Simulation summary

Within HSE06, a tin atom occupying a beryllium lattice site in B3 beryllium selenide (site fraction 1/16) is found to have a substitution energy of 3.9 eV. Within r2SCAN+rVV10, a nickel atom occupying a ruthenium lattice site in WMoRu3Co3 [P-6m2] (site fraction 1/9) is found to have a substitution energy of -0.1 eV. Within r2SCAN, a phosphorus atom occupying a ruthenium lattice site in modified-fluorite ruthenium(IV) oxide (site fraction 1/8) is found to have a substitution energy of -0.4 eV. A lutetium atom occupying a lanthanum lattice site (next to 10 Mg and 3 Pd) in Mg4La2PtPd [Amm2] (site fraction 1/6) was studied in PBEsol, where its substitution energy equals 0.2 eV. Within WC, a manganese atom occupying a bismuth lattice site in Au6GeBi2 [P-3] (site fraction 1/6) (remark: doubtful: it includes the strain energy of another functional's geometry) is found to have a substitution energy of 0.7 eV. Within HSE06, a carbon atom occupying a nitrogen lattice site (next to 1 Y and 5 Zr) in YZr2N3 [I4/mmm] (site fraction 1/15) is found to have a substitution energy of 1.4 eV. A palladium atom occupying a copper lattice site (site 2 of 4) in Y3Cu8Ga [Cm] (site fraction 1/24) was studied in PET-OMat-S (machine-learned potential), where its substitution energy equals -1.1 eV. A bromine atom occupying a tellurium lattice site in CdZn2S2Te [Imm2] (site fraction 1/5) was studied in MS-B86bl (remark: doubtful: it includes the strain energy of another functional's geometry), where its substitution energy equals 0.5 eV.